Simulation summary

A-lanthanum oxide, vacant O site complexed with Al substituting for La (VO–AlLa), charge -2, spin 1, on the O site with 4 La at a mean 2.39 Å, about C1 symmetry, nucleus: La with 6 O at 2.35 to 2.84 Å, 3.83 Å from the atom with the most spin
functional: HSE06
remark: hardly checked against measurements for such a metal; the ground state is unsure; probably depends on the cell's size; the orbital term is left out, and may be large; the isotropic part lacks core polarization
¹³⁹La A-tensor principal component (smallest in magnitude): 53.4 MHz
middle eigenvalue of the ¹³⁹La hyperfine interaction tensor (ordered by absolute value): 57.4 MHz
principal ¹³⁹La hyperfine coupling of largest magnitude: 63.6 MHz